Computed values

K$_2$FeC$_4$O$_4$ [Fddd, #70], point defect V$_{K}^{0}$, supercell of 44 atoms; r²SCAN+rVV10; net μ$_{spin}$ per cell: 1 Bohr magnetons; highest spin moment of any atom: 0.490 Bohr magnetons